According to ωB97M-V/C-PCM//B3LYP-D4, the aqueous cleavage of the Si-H bond of Si-H on the dimer of a nine-atom cage cut from Si(100) and capped with H (a cluster model of silicon) by F⁻ (3 additional explicit water molecules, 1 M etchant, associative mechanism) (remark: this method missed its lab check; the change with temperature is unreliable) has a decadic logarithm of the Eyring–Polanyi rate per bond in s⁻¹ at 80 °C with etchant at 1 mol dm⁻³ of -9.0. According to r2SCAN meta-GGA, Al3Sc [Pm-3m] (L12 structure, under a constant hydrostatic tension of 2 GPa, in shear on (111) along [11-2], other stresses relaxed, stress and strain counted from the hydrostatic state) has a normal strain εn across the shear plane at γ = 1.4% of 0.0 %, a normal strain εn across the shear plane at γ = 3.5% of 0.1 %, a normal strain εn across the shear plane at γ = 7% of 0.5 %, a normal strain εn across the shear plane at γ = 10.5% of 1.2 %, a normal strain εn across the shear plane at γ = 12.2% of 1.7 % and a normal strain εn across the shear plane at γ = 14% of 2.2 %. At the LAK ΔSCF on r2SCAN geometries level, a metal with a share of the trapped electrons at an O vacancy holding one H (charge -1; with two electrons trapped on metals) in amorphous ternary oxide containing gallium and zinc in a mole ratio of 1 to 2 (remark: not checked against measurements; a learned potential made the glass; without the cell's charged background, about 0.2 eV higher per unit of positive charge; some sites may ionize in a larger cell; some sites include a lasting rearrangement of the glass; most sites are probably less stable than at charge +1) shows a Zn 2p XPS binding-energy shift from the element's average in the defect-free film (mean over the 3 sites 2-fold coordinated by O) of 0.15 eV and a Zn 2p XPS binding-energy shift from the element's average in the defect-free film (mean over the 21 sites 3-fold coordinated by O) of -0.17 eV. At the r2SCAN meta-GGA level, a Ga atom (bonded to 5 O; 3.86 Å from the defect) at an O vacancy holding two H (charge 0; as two H on metals; the missing O was bonded to 3 Ga; nearest metals Ga at 1.8 Å, Ga at 1.9 Å, Ga at 2.0 Å, Ga at 2.8 Å and Ga at 3.2 Å) in Ga2O3 in the amorphous phase (remark: such values missed their lab check; a learned potential made the glass) shows a C_Q(⁷¹Ga) of -28.0 MHz and a quadrupole asymmetry parameter η of 0.38. According to PBEsol on rescaled r2SCAN geometries, the N-N pair (interstitial N) in Mo [Im-3m] (108-site supercell) (remark: not checked against measurements; the interaction reaches far, so further shells and periodic images may matter; only an order of magnitude, with no vibrational entropy) has a log10 of the equilibrium association constant K = [XY]/([X][Y]) in dilute solution at 100 °C (pair and free-solute concentrations per host atom) of 5.0 and a log10 of the equilibrium association constant K = [XY]/([X][Y]) in dilute solution at 400 °C (pair and free-solute concentrations per host atom) of 3.0. According to r2SCAN on r2SCAN+rVV10 geometries, the reaction Si-H + H2S → Si-SH + H2 of one molecule with one Si-H bond in amorphous H12Si108 (a-Si:H, 10 at.% H) (d(Si–H) = 1.5 Å for a single typical bond, attacked Si: 1 H, 3 Si, leaving H: 1 Si) (remark: not checked against measurements; a learned potential made the glass; other bonds change too; some cells of the glass have a lower form) has an insertion energy of the intact molecule from the gas phase to a site beside the bond in the empty glass of 0.02 eV. According to dielectric-dependent r2SCAN hybrid on r2SCAN geometries, Mo on Si's site at the Si core of the Frank partial of vacancy type in SiC [P63mc] (4H polytype, Burgers vector 1/4[0001], line along ⟨11-20⟩, fault plane (0001), lowest core structure found, one defect per 12.3 Å of line) (remark: the same calculation in r2SCAN missed its lab check in Si) has a dislocation binding energy of the defect with charge 0, positive if attractive of 1.43 eV. According to CCSD(T)//ωB97X-D3(BJ), the gas-phase ligand exchange SiF3CH2CH3 + Zn(C2H5)2 → SiF2(CH2CH3)2 + Zn(C2H5)F (remark: not checked against measurements) has a molar reaction enthalpy ΔrH at T = 298 K of 44.7 kJ/mol.